r²SCAN+rVV10 run on sodium thioantimonate (Na3SbS4) [I-42m] finished: total magnetic moment per atom = 0.00 μB per atom
r2SCAN run on Gd6PdGa3 [Amm2] finished: enthalpy of formation = -0.57 eV atom⁻¹
HSE06 run on double perovskite LiBa2ReO6 finished: calculated minimum direct band gap = 3.30 eV
r²SCAN+rVV10 run on LiAlGe2P4 [I-4] finished: total magnetic moment per atom = 0.00 μB per atom